Computed values

IrTlCl$_6$ in C2, no. 5 by r2SCAN+rVV10 => hole mass (at 4° from a) 0.95 m_e, hole mass (at 4° from the normal to the ab plane) 1.9 m_e, hole mass (along b) 21 m_e
KSm(SO$_4$)$_2$·H$_2$O in P2$_1$/c, no. 14 by r2SCAN => hole mass (at 10° from [101]) 11 m_e, hole mass (along b) 17 m_e, hole mass (at 9° from [10−1]) 26 m_e
AlY$_3$Se$_6$ in Cmc2$_1$, no. 36 by r2SCAN+rVV10 => hole mass (along a) 0.35 m_e, hole mass (along c) 1.1 m_e, hole mass (along b) 15 m_e
PaBeKS$_4$ in P2$_1$/m, no. 11 by r2SCAN => hole mass (along b) 0.23 m_e, hole mass (along a) 1.1 m_e, hole mass (normal to the ab plane) 9.7 m_e
Na3SbO4 in P2/c by r2SCAN => hole mass (along [101]) 2.7 m_e, hole mass (along b) 31 m_e
Sb$_2$S$_6$O$_{21}$ in P$\bar{1}$, no. 2 by r2SCAN+rVV10 => hole mass (at 5° from a) 2.3 m_e, hole mass (at 9° from the normal to the ab plane) 4.4 m_e, hole mass (at 9° from the normal to the ac plane) 17 m_e
BaSrZnS3 in Pnma by r2SCAN+rVV10 => hole mass (along c) 0.79 m_e, hole mass (along a) 1.2 m_e, hole mass (along b) 4.1 m_e
K$_2$ClF$_6$ in C2/m, no. 12 by r2SCAN => hole mass (at 9° from a) 15 m_e, hole mass (at 9° from the normal to the ab plane) 18 m_e